Computed values

| Compound | Symmetry | Case | Functional | Remark | Result |
|---|---|---|---|---|---|
| ordered Cr2Al0.5Ga0.5 | No. 123 | periodic 1/1 multilayer | AM05 | - | net magnetic moment 0.00 μB/atom |
| Ir2PtNi | I-4m2 | - | HSE12s+SOC | - | density of states within about 0.4 eV of the Fermi level 0.547 states/eV per atom |
| α-silver gallium oxide | No. 166 | - | HSE | doubtful | hole mass (harmonic mean over directions) 0.691 m_e |
| intermetallic NbAu3Zn2 | No. 123 | - | LDA | - | density of states within about 0.4 eV of the Fermi level 0.431 states/eV per atom |
| In2Au4BiSb (indium gold bismuth antimonide) | No. 38 | periodic 2/2 multilayer | PET-OMAD-S (machine-learned potential) | - | formation energy -0.12 eV/atom |
| CoPdGe2 (cobalt palladium germanide) | No. 26 | periodic 1/1 multilayer | r²SCAN | - | formation energy -0.26 eV/atom |
| ordered TiCoSi0.5Ge0.5 | No. 11 | periodic 2/2 multilayer | GGA-PBEsol | - | volume 13.0 Å³/atom |
| Co4LiGaGe2 (cobalt lithium gallium germanide) | No. 123 | periodic 1/1 multilayer | optPBE-vdW | - | density of states within about 0.4 eV of the Fermi level 0.648 states/eV per atom |
| HfTiBr3Cl3 | P31m | 1 + 1 superlattice | PBEsol+DMFT | - | largest lasting moment of a d shell in the paramagnet 1.530 μB; largest instantaneous moment of a d shell 1.871 μB |
| ordered Mg0.5Zn0.5CN2 | No. 166 | periodic 2/2 multilayer | HSE | - | volume 10.8 Å³/atom |
| intermetallic Cu3Ni3Sn2 | No. 187 | periodic 1/1 multilayer | r²SCAN | - | volume 13.2 Å³/atom |
| YLuAg2Te4 | P-3m1 | 2 + 2 superlattice | LDA | doubtful: it includes the strain energy of another functional's geometry | formation energy -0.81 eV/atom |
| Sc4SbAsS2 | No. 166 | periodic 1/1 multilayer | HSE12s | - | density of states within about 0.4 eV of the Fermi level 0.339 states/eV per atom |
| ordered NdCd0.5Hg0.5 | No. 123 | periodic 1/1 multilayer | LDA+U | doubtful: the run may have ended in a false, metastable or unconverged electronic or spin state | volume 28.3 Å³/atom |
| CoPdB2 (cobalt palladium boride) | No. 14 | periodic 2/2 multilayer | PET-OMat-S (machine-learned potential) | - | formation energy -0.08 eV/atom |
| ScPd | Pm-3m | - | r²SCAN | - | density of states within about 0.4 eV of the Fermi level 0.610 states/eV per atom |